Calculated properties

* I6RuZr (space group P31m, no. 157), neutral interstitial ruthenium, supercell of 24 atoms: r2SCAN50 theoretical widest gap near the Fermi level 4.043 eV, theoretical gap between filled and empty levels 4.043 eV